Calculated properties

Crystal & Symmetry & Method & Remark & Highest optical phonon frequency at Γ [cm^-1] \\
\hline
Zr2InAl & I4/mmm & DFT-PBEsol & without LO-TO splitting & 260 \\
MgLaCu2Al & I-4m2 & DFT-PBEsol & without LO-TO splitting & 297 \\
TlGaO$_2$ & Ima2 & MACE-MPA-0 (machine-learned potential) & without LO-TO splitting & 698 \\
CsPo & P63/mmc & PET-MAD-S 1.6 (machine-learned potential) & without LO-TO splitting & 66 \\